First-principles data

[r2SCAN] As4 Hf1 Pd4 Ti2 [Pm]: maximum ρλ over the transport axes = 278 ×10⁻¹⁶ Ω m²